Calculated properties

Calculations on a surface O atom (bonded to 2 Ti, and to Mg of the adsorbate; level with the adsorbate-free surface's top heavy atom; one of 2 alike) beside intact adsorbed MgCp2 on bare anatase TiO2(101) (coverage 0.86 per nm²) with PBEsol ΔSCF on r²SCAN+rVV10 geometries (remark: its lab check passed, but had no case like this; partly dissociated, with a bond stretched by over 18%) yield an O 1s BE (vs. E$_{vac}$ of the adsorbate-free surface, one-point calibration to experiment) of 535.65 eV and an O 1s relative binding energy (substrate line set to zero) of -0.01 eV.
Calculations on a surface O atom (bonded to 2 Ta; 1.9 Å below the adsorbate-free surface's top heavy atom) beside the adsorbed product of the step O-Ti(NMe2)3* + H2O → O-Ti(NMe2)2(OH)* + HNMe2 (earlier: Ti(NMe2)4 binds at O-H and loses NMe2 as HNMe2) on OH-terminated amorphous Ta$_2$O$_5$ (4.7 OH nm⁻²) (coverage = 0.79/nm2) with r²SCAN ΔSCF on r²SCAN+rVV10 geometries (remark: its lab check passed, but had no case like this; one small patch, and a learned potential made the glass; the surface is metastable, as it has a lower form; the product may have lower forms) yield an O 1s BE (vs. E$_{vac}$ of the adsorbate-free surface, one-point calibration to experiment) of 534.96 eV, an O 1s relative binding energy (substrate line set to zero) of -0.27 eV, an initial-state O 1s chemical shift referenced to the substrate signal of -0.26 eV and a final-state contribution to the O 1s core-level shift relative to the substrate peak of -0.01 eV.